Computed values

Substitutional S on the N site (SN) (site 1 of 3) in ordered Hf0.25Ti1.75N (No. 38) (1 of 8 replaced) was studied in r2SCAN+rVV10, where its D(E) averaged from about 0.4 eV below to about 0.4 eV above E_F equals 0.472 states/eV per atom.
Bi substituting for Ge (next to 3 Ge and 1 Si) in Ge3Si2C (P3m1) (1 in 12) was studied in PBEsol, where its D(E) averaged from about 0.4 eV below to about 0.4 eV above E_F equals 0.186 states/eV per atom.
Within rVV10, neutral C at an interstitial site (C_i) in ordered Ta0.5Nb0.5S2 (No. 187) (24 atoms per supercell) (remark: doubtful) is found to have a D(E) averaged from about 0.4 eV below to about 0.4 eV above E_F of 0.536 states/eV per atom.
Within PBE, a neutral Si self-interstitial (Si_i) in Co2NiSi6 (No. 139) (45 atoms per supercell) is found to have a D(E) averaged from about 0.4 eV below to about 0.4 eV above E_F of 0.216 states/eV per atom.
Rh3Al (No. 194) was studied in r2SCAN, where its D(E) averaged from about 0.4 eV below to about 0.4 eV above E_F equals 0.836 states/eV per atom.
Within PBE, a neutral Ti vacancy in TiWAl6 (P4/mmm) (32-atom cell) is found to have a D(E) averaged from about 0.4 eV below to about 0.4 eV above E_F of 0.402 states/eV per atom.
Within PBE, Ag (Fm-3m) (remark: doubtful) is found to have a D(E) averaged from about 0.4 eV below to about 0.4 eV above E_F of 0.314 states/eV per atom.
Ag3Cu3In2 (Pmm2) was studied in PBE, where its D(E) averaged from about 0.4 eV below to about 0.4 eV above E_F equals 0.297 states/eV per atom.
SnSi4Ge2C3 (No. 8) was studied in PBE, where its D(E) averaged from about 0.4 eV below to about 0.4 eV above E_F equals 0.113 states/eV per atom and its ΔH_mix relative to SnSi4Ge5 (Cm) and SnSi4C5 (Cm) equals 257.5 meV/atom.
Within PBEsol, substitutional Br on the S site (BrS) in a sheet of TaS2 (in-plane biaxial strain ε = +1%, substitution fraction 1/24) is found to have a D(E) averaged from about 0.4 eV below to about 0.4 eV above E_F of 0.537 states/eV per atom.
Within r2SCAN, Ag4In3Sn (Pmm2) is found to have a D(E) averaged from about 0.4 eV below to about 0.4 eV above E_F of 0.321 states/eV per atom.
A 2D sheet of ScNbSe6 was studied in MS2, where its D(E) averaged from about 0.4 eV below to about 0.4 eV above E_F equals 0.267 states/eV per atom.
Within GFN1-xTB (tight binding), a neutral Sn-on-S antisite defect (SnS) (site 3 of 4) in SnMo3S8 (No. 187) (36 atoms per supercell) (remark: doubtful: it relaxed to a cell whose proportions differ from the given one's by over 8%) is found to have a D(E) averaged from about 0.4 eV below to about 0.4 eV above E_F of 0.300 states/eV per atom.
Ba2NbSnO6 (No. 123) was studied in RPBE (remark: doubtful), where its D(E) averaged from about 0.4 eV below to about 0.4 eV above E_F equals 0.198 states/eV per atom.
Within LDA, a neutral N vacancy in Ti4CN (Cmmm) (24-atom cell) is found to have a D(E) averaged from about 0.4 eV below to about 0.4 eV above E_F of 0.722 states/eV per atom.
Within PBEsol, CoWP (No. 62) is found to have a D(E) averaged from about 0.4 eV below to about 0.4 eV above E_F of 0.637 states/eV per atom.
Within PBEsol, Y substituting for K in KBi2 (Fd-3m) (1 in 8) (remark: doubtful: the k-mesh, or the interpolation on it, may be too coarse) is found to have a D(E) averaged from about 0.4 eV below to about 0.4 eV above E_F of 0.416 states/eV per atom.
Within PBE+D3(BJ), Pb3C2Ge (No. 156) is found to have a D(E) averaged from about 0.4 eV below to about 0.4 eV above E_F of 0.258 states/eV per atom.
Substitutional Pt on the Cu site (PtCu) in MgCuAs (No. 129) (1 of 8 replaced) was studied in PBE (remark: doubtful), where its D(E) averaged from about 0.4 eV below to about 0.4 eV above E_F equals 0.167 states/eV per atom.
Within WC, NbMoCN (P3m1) is found to have a D(E) averaged from about 0.4 eV below to about 0.4 eV above E_F of 0.328 states/eV per atom.
A neutral P-on-Ni antisite defect (PNi) (11-fold site) in Ni2P (No. 157) (27 atoms per supercell) was studied in LDA, where its D(E) averaged from about 0.4 eV below to about 0.4 eV above E_F equals 0.566 states/eV per atom.
Within LDA, a neutral Zr-on-Sn antisite defect (ZrSn) in Zr3Sn (No. 225) (32 atoms per supercell) is found to have a D(E) averaged from about 0.4 eV below to about 0.4 eV above E_F of 1.278 states/eV per atom.
Within GFN1-xTB (tight binding), a neutral Si-on-Ge antisite defect (SiGe) (site 1 of 2) in Si2CGe (No. 156) (32 atoms per supercell) is found to have a D(E) averaged from about 0.4 eV below to about 0.4 eV above E_F of 0.066 states/eV per atom.
A neutral Ta vacancy (VTa) in ordered Ta0.5Nb0.5N (No. 164) (biaxially strained by +1.2% in the (0001) plane, cell of 32 atoms) was studied in PBE, where its D(E) averaged from about 0.4 eV below to about 0.4 eV above E_F equals 0.255 states/eV per atom.
Ca6BiSiN2 (No. 225) was studied in PBEsol, where its D(E) averaged from about 0.4 eV below to about 0.4 eV above E_F equals 0.523 states/eV per atom.
Within PBE, a neutral Ba vacancy (VBa) in Ba2TiNbO6 (No. 123) (30 atoms per supercell) is found to have a D(E) averaged from about 0.4 eV below to about 0.4 eV above E_F of 0.117 states/eV per atom.
A neutral Nb vacancy (VNb) in Ti2TaNbRu4 (No. 123) (32 atoms per supercell) was studied in PBE, where its D(E) averaged from about 0.4 eV below to about 0.4 eV above E_F equals 0.515 states/eV per atom.
FeCo2Ni (No. 160) was studied in PBE, where its D(E) averaged from about 0.4 eV below to about 0.4 eV above E_F equals 1.129 states/eV per atom, its near-E_F spin polarization equals -54.82 % and its highest spin moment of any atom equals 2.443 μ_B.
Within PBE+D3(BJ), substitutional Cr on the Ta site (Cr_Ta) in TaVS4 (No. 187) (1 of 4 replaced) is found to have a D(E) averaged from about 0.4 eV below to about 0.4 eV above E_F of 0.476 states/eV per atom, a near-E_F spin polarization of -27.61 %, a M_tot per cell of 4.574 μ_B and a highest spin moment of any atom of 1.213 μ_B.
Substitutional Nb on the Hf site (NbHf) in HfMoC2 (No. 164) (1 of 9 replaced) was studied in r2SCAN, where its D(E) averaged from about 0.4 eV below to about 0.4 eV above E_F equals 0.385 states/eV per atom.
A neutral Th self-interstitial (Th_i) in ThCr2Si2 (No. 139) (25 atoms per supercell) was studied in PBEsol, where its D(E) averaged from about 0.4 eV below to about 0.4 eV above E_F equals 0.893 states/eV per atom, its M_tot per cell equals 0.000 μ_B and its highest spin moment of any atom equals 0.000 μ_B.
Hf substituting for Y in C14 YOs2 (P63/mmc) (1 in 12) was studied in r2SCAN, where its D(E) averaged from about 0.4 eV below to about 0.4 eV above E_F equals 0.865 states/eV per atom.